PBEsol gives the band of the O-H stretch of OH bonded to Hf (the 2nd highest in wavenumber of 3 such; one mode per cell) at the reacting site before the step Hf-O-H* + Zr(NMe2)4 → Hf-O-Zr(NMe2)3* + HNMe2 (earlier: HfCl4 binds at O-H and loses Cl as HCl, then H2O replaces the grafted group's Cl with OH, releasing HCl (three times)) on hydroxylated α-cristobalite SiO2(101) (single silanols, 4.9 OH/nm²) (1.6 nm² supercell) a mean internuclear distance r of the bonds taking part in the stretch of 0.969 Å.